Task: estimate the HSE06 on r2SCAN geometries result for an O atom (neighbours Zn at 1.96 Å (which has 4 O), In at 2.08 Å (4 O), In at 2.13 Å (5 O), In at 2.46 Å (5 O); 2.51 Å from the defect) at an O vacancy (charge +2; the missing O was bonded to 1 In, 1 Ga and 1 Zn; nearest metals Ga at 2.0 Å, Zn at 2.1 Å, In at 2.3 Å, Ga at 2.6 Å and Ga at 3.3 Å) in amorphous InGaZnO4 of low density (5.53 g/cm³) (remark: such values missed their lab check; a learned potential made the glass; includes a lasting rearrangement of the glass).
Answer: ¹⁷O quadrupole coupling constant (C_Q) -3.92 MHz and quadrupolar asymmetry 0.40